Calculated properties

Crystal	Case	Theory	Remark	C_Q(¹⁷O) [MHz]
amorphous InGaZnO4 (cooled at 3 K/ps)	O atom (bonded to 1 In and 2 Ga; to 2 In and 2 Ga without the defect; 3.03 Å from the defect) at an O vacancy holding one H (charge +1; as H on metal; the missing O was bonded to 1 In, 1 Ga and 2 Zn; nearest metals Zn at 1.7 Å, Zn at 1.8 Å, Ga at 2.1 Å, In at 3.0 Å and Zn at 3.2 Å)	LAK on r²SCAN geometries	such values missed their lab check; a learned potential made the glass; includes a lasting rearrangement of the glass	-5.16